## palladium gallium chromium oxide PdGaCrO₆ in P4₂nm, No. 102, at 600 K
DFT (r2SCAN) results
lattice thermal conductivity: 7.8 W/(m K)
isotopically pure lattice thermal conductivity: 7.8 W/(m K)
lattice thermal conductivity in 100 nm grains: 5.6 W/(m K)
lattice thermal diffusivity: 2.0 mm²/s
isochoric heat capacity: 3.81 MJ/(m³ K)
heat capacity weighted anharmonic linewidth percent of frequency: 3.1

## WMo3Te2Se6 in P-6m2, at 600 K
r²SCAN+rVV10 results
median free path (heat carriers): 57 nm
median speed (heat carriers): 2.6 km/s
median lifetime (heat carriers): 19 ps

## calcium zirconium oxide CaZrO₃ in Cmcm, No. 63, at 300 K
DFT (r2SCAN) results
median speed (heat carriers along the best direction): 4.2 km/s
median lifetime (heat carriers along the best direction): 2.8 ps

## lanthanum yttrium aluminum oxide LaY₃Al₄O₁₂ in R32, No. 155
DFT (r2SCAN) results
remark: has imaginary modes
most imaginary phonon frequency: -38 cm-1
highest phonon frequency: 775 cm-1
highest longitudinal phonon frequency at gamma: 775 cm-1

## CdGeN2 in I-42d, at 300 K
DFT (r2SCAN) results
lattice thermal conductivity within one 100 nm grain (a): 8.9 W/(m K)
lattice thermal conductivity within one 100 nm grain (b): 8.9 W/(m K)
lattice thermal conductivity within one 100 nm grain (c): 7.7 W/(m K)

## SrMn₃(P₂O₇)₂ in P2₁/c, No. 14
r²SCAN+U and HSE06 results
static dielectric constant: 7.9

## niobium oxide Nb₂O₃ in R3̄, No. 148
DFT (r2SCAN) results
formation energy: -2.59 eV/atom

## La₃Si₃Cl₂ in C2/m, No. 12, valence-band holes
HSE06 with spin–orbit coupling results
Seebeck coefficient at 900 K (doping 1e+18 per cm³): -22 μV/K
Seebeck coefficient at 900 K (doping 1e+19 per cm³): -22 μV/K
Seebeck coefficient at 900 K (doping 1e+20 per cm³): -22 μV/K
Seebeck coefficient at 900 K (doping 1e+21 per cm³): -31 μV/K